Calculated properties

| Formula | System | Theory | Remark | Result |
|---|---|---|---|---|
| a-In-Ga-O (cation ratio In:Ga = 1:1) | In atom (with a share of the trapped electrons; neighbours O at 2.12, 2.14, 2.16, 2.18 and 2.20 Å; nearest metal Ga at 3.04 Å; 2.37 Å from the defect) at an O vacancy (charge 0; the missing O was bonded to 3 In and 1 Ga; nearest metals In at 1.7 Å, In at 2.0 Å, In at 2.4 Å, Ga at 2.4 Å and Ga at 3.4 Å) | LAK ΔSCF on r2SCAN geometries | not checked against measurements; a learned potential made the glass | In 3d XPS binding energy shift vs. the mean over In atoms in the defect-free film -0.30 eV |
| a-In-Zn-O (cation ratio In:Zn = 1:1) | In atom (with a share of the trapped electrons; neighbours O at 2.07, 2.12 and 2.35 Å; nearest metal Zn at 2.63 Å; 3.38 Å from the defect) at interstitial H (charge -1; as a hydroxyl; nearest metals Zn at 2.4 Å, Zn at 2.5 Å, Zn at 2.6 Å, Zn at 2.8 Å and In at 3.3 Å) | HSE06 ΔSCF on r2SCAN geometries | not checked against measurements; a learned potential made the glass; it may ionize in a larger cell; metals trap two of the electrons, and in HSE06 such forms are almost never as stable as charge +1; without the cell's charged background, about 0.2 eV higher per unit of positive charge | In 3d XPS binding energy shift vs. the mean over In atoms in the defect-free film -1.12 eV |
| amorphous In-Ga-Zn-O (In:Ga:Zn = 1:2:1) | In atom (neighbours O at 2.10, 2.12, 2.14, 2.22, 2.24 and 2.32 Å; nearest metal In at 3.07 Å; 2.73 Å from the defect) at interstitial H (charge +1; as a hydroxyl; nearest metals Zn at 2.4 Å, Ga at 2.4 Å, In at 2.6 Å, In at 2.6 Å and In at 2.7 Å) | r2SCAN ΔSCF | not checked against measurements; a learned potential made the glass; without the cell's charged background, about 0.2 eV higher per unit of positive charge | In 3d XPS binding energy shift vs. the mean over In atoms in the defect-free film 0.13 eV |
| amorphous In-Ga-Zn-O (In:Ga:Zn = 1:3:6) | In atom (with a share of the trapped electrons; neighbours O at 2.18, 2.19, 2.22 and 2.41 Å; nearest metal Zn at 2.59 Å; 2.67 Å from the defect) at interstitial H (charge -1; as a hydroxyl; nearest metals Zn at 2.4 Å, Zn at 2.4 Å, Ga at 2.6 Å, In at 2.7 Å and Ga at 3.0 Å) | LAK ΔSCF on r2SCAN geometries | not checked against measurements; a learned potential made the glass; metals trap two of the electrons, and in HSE06 such forms are almost never as stable as charge +1; includes a lasting rearrangement of the glass; without the cell's charged background, about 0.2 eV higher per unit of positive charge | In 3d XPS binding energy shift vs. the mean over In atoms in the defect-free film -0.36 eV |
| a-In-Zn-O (cation ratio In:Zn = 2:1) | In atom (neighbours O at 2.17, 2.18, 2.20, 2.24 and 2.27 Å; H at 1.84 Å; nearest metal In at 3.22 Å; 1.84 Å from the defect) at interstitial H (charge -1; as H on metal; nearest metals In at 1.8 Å, In at 2.0 Å, Zn at 2.9 Å, Zn at 3.1 Å and In at 3.4 Å) | HSE06 ΔSCF on r2SCAN geometries | not checked against measurements; a learned potential made the glass; usually not the lowest form at this charge; without the cell's charged background, about 0.2 eV higher per unit of positive charge | In 3d XPS binding energy shift vs. the mean over In atoms in the defect-free film -0.29 eV |
| amorphous In-Ga-Zn-O (In:Ga:Zn = 2:3:1) | In atom (neighbours O at 2.01, 2.15, 2.16, 2.19, 2.35 and 2.37 Å; nearest metal In at 3.01 Å), pristine, quenched model 6 | LAK ΔSCF on r2SCAN geometries | not checked against measurements; a learned potential made the glass | In 3d XPS binding energy shift vs. the mean over In atoms in the defect-free film 0.04 eV |
| a-In₂O₃ | In atom (with a share of the trapped electrons; neighbours O at 2.14, 2.18, 2.19 and 2.24 Å; nearest metal In at 3.04 Å; 4.88 Å from the defect) at interstitial H (charge -1; as a hydroxyl; nearest metals In at 2.3 Å, In at 2.7 Å, In at 2.7 Å, In at 2.8 Å and In at 3.1 Å) | HSE06 ΔSCF on r2SCAN geometries | not checked against measurements; a learned potential made the glass; it may ionize in a larger cell; metals trap two of the electrons, and in HSE06 such forms are almost never as stable as charge +1; includes a lasting rearrangement of the glass; without the cell's charged background, about 0.2 eV higher per unit of positive charge | In 3d XPS binding energy shift vs. the mean over In atoms in the defect-free film -0.41 eV |
| amorphous In-Ga-Zn-O (In:Ga:Zn = 10:1:1) | In atom (with a share of the trapped electrons; neighbours O at 2.19, 2.23, 2.27 and 2.29 Å; nearest metal In at 3.10 Å; 3.23 Å from the defect) at interstitial H (charge -1; as a hydroxyl; nearest metals In at 2.7 Å, In at 2.8 Å, Zn at 2.9 Å, In at 3.2 Å and In at 3.3 Å) | LAK ΔSCF on r2SCAN geometries | not checked against measurements; a learned potential made the glass; it may ionize in a larger cell; metals trap two of the electrons, and in HSE06 such forms are almost never as stable as charge +1; without the cell's charged background, about 0.2 eV higher per unit of positive charge | In 3d XPS binding energy shift vs. the mean over In atoms in the defect-free film -0.42 eV |
| amorphous In-Ga-Zn-O (In:Ga:Zn = 2:1:2) | nearest metal to an H on metal at interstitial H (charge -1) | r2SCAN ΔSCF | not checked against measurements; a learned potential made the glass; without the cell's charged background, about 0.2 eV higher per unit of positive charge; some sites aren't minima in HSE06; some sites include a lasting rearrangement of the glass; most sites probably have a lower form | In 3d BE shift vs. the defect-free film's In mean (average of 7 In sites) -0.07 eV; lowest In 3d chemical shift from the mean indium binding energy in the defect-free film (7 sites where the atom is indium) -0.43 eV; In 3d core-level binding energy shift relative to the In average in the defect-free film (maximum over 7 sites where the atom is In) 0.17 eV; mean In 3d binding-energy shift of the 3 sites coordinated by 4 O and 1 H, referenced to the mean for In in the defect-free film -0.11 eV; mean In 3d binding-energy shift of the 3 sites coordinated by 5 O and 1 H, referenced to the mean for In in the defect-free film -0.11 eV |
| zinc blende indium phosphide | magnesium at the indium position adjacent to a phosphorus antisite on the indium site (Mg(In)–P(In)), charge +1, atom: In with 4 P at 2.54 to 2.67 Å, 4.1 Å from the defect | HSE06 ΔSCF on r2SCAN geometries | such values missed their lab check, which had only other elements; one k-point can split like atoms by about 0.3 eV | ΔBE(In 3d) vs. defect-free bulk 0.42 eV |
| amorphous In-Ga-Zn oxide (In:Ga:Zn = 3:2:1) | In atom (with a share of the trapped electrons; neighbours O at 2.21, 2.29, 2.35, 2.39 and 2.44 Å; nearest metal In at 3.02 Å; 3.25 Å from the defect) at an O vacancy holding one H (charge -1; as H on metal; the missing O was bonded to 2 In, 1 Ga and 1 Zn; nearest metals Zn at 1.8 Å, Ga at 2.0 Å, In at 2.2 Å, In at 2.6 Å and In at 3.3 Å) | LAK ΔSCF on r2SCAN geometries | not checked against measurements; a learned potential made the glass; it may ionize in a larger cell; metals trap two of the electrons, and in HSE06 such forms are almost never as stable as charge +1; includes a lasting rearrangement of the glass; without the cell's charged background, about 0.2 eV higher per unit of positive charge | In 3d XPS binding energy shift vs. the mean over In atoms in the defect-free film -0.23 eV |
| amorphous In-Ga oxide (In:Ga = 1:5) | metal with a share of the trapped electrons at an O vacancy holding one H (charge -1; with two electrons trapped on metals) | LAK ΔSCF on r2SCAN geometries | not checked against measurements; a learned potential made the glass; without the cell's charged background, about 0.2 eV higher per unit of positive charge; some sites may ionize in a larger cell; some sites include a lasting rearrangement of the glass; most sites are probably less stable than at charge +1 | In 3d BE shift vs. the defect-free film's In mean (average of 13 In sites) -0.51 eV; lowest In 3d chemical shift from the mean indium binding energy in the defect-free film (13 sites where the atom is indium) -1.07 eV; In 3d core-level binding energy shift relative to the In average in the defect-free film (maximum over 13 sites where the atom is In) 0.02 eV |
| amorphous In-Ga-Zn-O (In:Ga:Zn = 3:1:1) | metal atom (of those within 4 Å) whose 1s level changes most at an O vacancy (charge +2) | HSE06 ΔSCF on r2SCAN geometries | not checked against measurements; a learned potential made the glass; without the cell's charged background, about 0.2 eV higher per unit of positive charge; some sites aren't minima in HSE06; some sites include a lasting rearrangement of the glass | In 3d BE shift vs. the defect-free film's In mean (average of 23 In sites) 0.54 eV; lowest In 3d chemical shift from the mean indium binding energy in the defect-free film (23 sites where the atom is indium) 0.10 eV; In 3d core-level binding energy shift relative to the In average in the defect-free film (maximum over 23 sites where the atom is In) 1.04 eV; In 3d core-level shift (CLS) averaged over the 8 sites with 4 O as bonded neighbours and referenced to the mean In binding energy in the defect-free film 0.79 eV; In 3d core-level shift (CLS) averaged over the 14 sites with 5 O as bonded neighbours and referenced to the mean In binding energy in the defect-free film 0.38 eV |
| amorphous In-Ga-Zn oxide (In:Ga:Zn = 5:1:6) | In atom (with a share of the trapped electrons; neighbours O at 2.14, 2.19, 2.23 and 2.35 Å; nearest metal Zn at 2.53 Å; 2.51 Å from the defect) at interstitial H (charge -1; as a hydroxyl; nearest metals Zn at 2.3 Å, Zn at 2.4 Å, Zn at 2.5 Å, In at 2.5 Å and Zn at 2.8 Å) | LAK ΔSCF on r2SCAN geometries | not checked against measurements; a learned potential made the glass; it may ionize in a larger cell; metals trap two of the electrons, and in HSE06 such forms are almost never as stable as charge +1; without the cell's charged background, about 0.2 eV higher per unit of positive charge | In 3d XPS binding energy shift vs. the mean over In atoms in the defect-free film -0.42 eV |
| amorphous In-Ga oxide (In:Ga = 2:1) | In atom (neighbours O at 2.11, 2.17, 2.23, 2.26, 2.38 and 2.61 Å; H at 1.86 Å; nearest metal Ga at 3.00 Å; 1.86 Å from the defect) at an O vacancy with one H 2.6 Å away (charge -1; as H on metal; the missing O was bonded to 2 In and 1 Ga; the metals nearest to the vacant site are In at 1.4 Å, In at 1.9 Å, Ga at 2.2 Å, In at 3.4 Å and In at 3.4 Å) | LAK ΔSCF on r2SCAN geometries | not checked against measurements; a learned potential made the glass; metals trap two of the electrons, and in HSE06 such forms are almost never as stable as charge +1; without the cell's charged background, about 0.2 eV higher per unit of positive charge | In 3d XPS binding energy shift vs. the mean over In atoms in the defect-free film -0.42 eV |
| amorphous InGaZnO₄ capped with amorphous Al₂O₃ | In atom (bonded to 4 O at 2.03 to 2.17 Å; 3.7 Å from the defect's centre; 0.5 Å into the amorphous InGaZnO4 from the interface) at an O vacancy with added N (charge +5; 3.5 Å into the amorphous InGaZnO4 from the interface) in a stack | r2SCAN ΔSCF on HSE06 geometries | atoms' shifts narrowly missed their lab check; one small model of the interface; includes a wider rearrangement of the stack; an unsure alignment; atoms move off their sites; the defect has rebonded away from its first site; a final state kept from drawing electrons into an empty level | defect-induced shift in the In 3d binding energy of the same atom 1.01 eV |